Computed values

1. bare W(110) versus hydroxylated hexagonal La2O3(0001), with 10.0 OH per nm², initial uptake of tetrakis(dimethylamido)hafnium with no inhibitor, at 10 Pa precursor: transition-state theory on optB88-vdW//r²SCAN+rVV10 (no better than guessing on published processes) (remark: r2SCAN+rVV10 missed its lab check on sticking probabilities; first steps on ideal surfaces, not a film's selectivity; the slab has a lower form; this approach missed its lab check on selectivity; uptake on W(110) may be too high) log10 uptake rate on W(110) minus log10 uptake rate on La2O3 at 150 °C 0.0, log10 uptake rate on W(110) minus log10 uptake rate on La2O3 at 250 °C 0.0, log10 uptake rate on W(110) minus log10 uptake rate on La2O3 at 350 °C 0.0